First-principles data

When Ti$_{2}$Fe [No. 139] is calculated with r2SCAN+SOC, the D(E) averaged from about 0.2 eV below to about 0.2 eV above E$_{F}$ is 1.063 states/eV per atom.

We ran GGA-PBEsol on a neutral Zr vacancy in HfZrO4 [I41/amd] (24-atom cell, from the pure elements) (remark: doubtful) and found that its E$_{form}$ is 16.20 eV.

We ran r²SCAN on a neutral Mg vacancy (next to 4 Ag and 10 Mg) in Mg6Ag2Ga [P-3m1] (36-atom cell) and found that its mean radial shift ⟨Δr⟩ of the defect's first neighbours (negative if inward) is -0.103 angstrom and its max. displacement of host atoms is 0.555 angstrom.

We ran optPBE-vdW on Ca$_{2}$AgCu$_{4}$As$_{3}$ [No. 21] and found that its D(E) averaged from about 0.4 eV below to about 0.4 eV above E$_{F}$ is 0.301 states/eV per atom.

When MgZn$_{3}$O$_{4}$ [No. 63] is calculated with r²SCAN, the cell volume per atom is 12.3 Å3/atom.

We ran r²SCAN on a (100)-oriented surface of Fe$_{3}$Ni$_{4}$Ga [No. 139] (t$_{film}$ = 5.3 Å) (remark: doubtful: it includes the strain energy of another functional's geometry) and found that its surface energy per unit area is 2.22 J m-2.

We ran r²SCAN on Ru substituting for Pt in PtTe [R-3m] (1 in 14) and found that its D(E) averaged from about 0.4 eV below to about 0.4 eV above E$_{F}$ is 0.479 states/eV per atom.

We ran BEEF-vdW on Co$_{2}$AgSn$_{4}$ [No. 166] (remark: doubtful: it includes the strain energy of another functional's geometry) and found that its formation energy from the elements is 0.03 eV per atom.

We ran r²SCAN on a (110) surface slab of Fe$_{2}$Ge (~11 Å thick, outermost Fe replaced by Co) and found that its calculated VBM–CBM gap is 0.00 eV.

We ran GGA-PBEsol on a (001)-oriented surface of ScGe$_{3}$ [No. 63] (t$_{film}$ = 3.8 Å) and found that its surface energy per unit area is 1.02 J m-2.

We ran r²SCAN on a neutral Zn antisite on the Rh site (ZnRh) (6-fold site) in SrRh$_{2}$Zn$_{2}$ [No. 139] (pure-element reservoirs, 30-atom supercell) and found that its E$_{form}$ is 0.02 eV.

When D03 Fe$_{3}$Ga is calculated with LDA, the D(E) averaged from about 0.4 eV below to about 0.4 eV above E$_{F}$ is 1.107 states/eV per atom, the spin polarization ratio near the Fermi energy is -5.69 % and the maximum site-projected spin moment is 2.265 Bohr magnetons. When it is measured, the ordered moment is 1.5 μB (for Fe, 298 K, site A).